{"compound": "AgCu2Al2", "space_group": "Cm, monoclinic", "method": "mBEEF", "DOS within ~0.2 eV of E_F [states/eV per atom]": 0.174}
{"compound": "ZrPd2Zn", "space_group": "I4/mmm", "method": "AM05", "DOS within ~0.2 eV of E_F [states/eV per atom]": 0.696, "mean Fermi speed [10⁵ m/s]": 1.756}
{"compound": "LaNi2As2", "space_group": "I4/mmm", "method": "SCAN", "DOS within ~0.2 eV of E_F [states/eV per atom]": 0.496}
{"compound": "Lu2ZrN3", "space_group": "P-3m1, trigonal", "system": "using the Y2ZrN3 cell parameters", "method": "DFT (r2SCAN)", "DOS within ~0.2 eV of E_F [states/eV per atom]": 0.175, "direction-averaged Drude plasma frequency [eV]": 4.519, "in-plane Drude plasma frequency [eV]": 5.107, "c-axis unscreened plasma energy [eV]": 3.014, "orientation-averaged ρλ product [10⁻¹⁶ Ω m²]": 19.27, "bulk resistivity × MFP, basal plane [10⁻¹⁶ Ω m²]": 15.23}
{"compound": "Cu3ZnN", "space_group": "Pm-3m", "method": "DFT-LDA", "DOS within ~0.2 eV of E_F [states/eV per atom]": 0.418}
{"compound": "ZrMoP", "space_group": "P-62m, hexagonal", "method": "DFT (PBEsol)", "DOS within ~0.2 eV of E_F [states/eV per atom]": 0.426}
{"compound": "TiNbNi2Zn2", "space_group": "P-3m1, trigonal", "system": "pressurized to 5 GPa", "method": "DFT (PBEsol)", "DOS within ~0.2 eV of E_F [states/eV per atom]": 0.409}
{"compound": "La2ZnGa", "space_group": "P4/mmm, tetragonal", "method": "DFT (PBEsol)", "DOS within ~0.2 eV of E_F [states/eV per atom]": 1.021, "mean Fermi speed [10⁵ m/s]": 3.113, "shear modulus (VRH average) [GPa]": 24.67, "VRH-averaged elastic modulus E [GPa]": 64.24, "stiffness matrix element C11 [GPa]": 73.39, "stiffness matrix element C12 [GPa]": 41.53}
{"compound": "V6AlSn", "space_group": "Amm2, orthorhombic", "method": "r²SCAN+rVV10", "DOS within ~0.2 eV of E_F [states/eV per atom]": 0.780}
{"compound": "Ca4AuCu", "space_group": "I422", "system": "+2% biaxial strain in the (001) plane", "method": "DFT (PBEsol)", "DOS within ~0.2 eV of E_F [states/eV per atom]": 0.736, "strain energy [meV per atom]": 4.576, "half-trace of the in-plane stress tensor (compression negative) [GPa]": 1.208}
{"compound": "Pt3SeS3Te2", "space_group": "P3m1, trigonal", "system": "biaxially strained by -1.2% in the (0001) plane", "method": "DFT (r2SCAN)", "DOS within ~0.2 eV of E_F [states/eV per atom]": 0.252}
{"compound": "HgCu4", "space_group": "I4/m", "method": "r²SCAN+SOC", "DOS within ~0.2 eV of E_F [states/eV per atom]": 0.275}
{"compound": "Hf2TiN2", "space_group": "R-3m, rhombohedral", "method": "r²SCAN+rVV10", "DOS within ~0.2 eV of E_F [states/eV per atom]": 0.396}
{"compound": "Zr3Te", "space_group": "Pm-3m, cubic", "method": "r²SCAN+SOC", "DOS within ~0.2 eV of E_F [states/eV per atom]": 1.143}
{"compound": "Ti3S2Se3Te", "space_group": "P3m1, trigonal", "system": "+3.6% shear, axes [11-20] and [1-100]", "method": "hybrid DFT (HSE06)", "DOS within ~0.2 eV of E_F [states/eV per atom]": 0.209}
{"compound": "TiRuCN", "space_group": "I-4m2", "method": "hybrid DFT (HSE06)", "DOS within ~0.2 eV of E_F [states/eV per atom]": 0.350}